* corundum-type vanadium sesquioxide [R3̄c, no. 167], -0.5% biaxial strain in the (11-20) plane: HSE06 highest spin moment of any atom 1.897 μB [experiment: unstrained V2O3 (R-3c): ordered moment 1.2 μB (for V)]
* Co₃YSr₂O₈ [I4/mcm, no. 140]: PBE+U highest spin moment of any atom 2.870 μB